{"formula": "NbO2I", "sg": "Pnma", "case": "2D form, 1-layer slab", "xc": "r2SCAN+rVV10", "cleavage energy [J m-2]": 0.3}
{"formula": "PtPd3Se8", "sg": "C2/m", "case": "sheet, 1 layer", "xc": "rVV10", "cleavage energy [J m-2]": 0.6}
{"formula": "PdSnSe4", "sg": "C2/m", "case": "2D form, 2-layer", "xc": "HSE06+D3", "cleavage energy [J m-2]": 0.3}
{"formula": "Sc2Se3", "sg": "P-3m1", "case": "sheet, 3 layers", "xc": "r2SCAN+D3(BJ)", "cleavage energy [J m-2]": 0.3}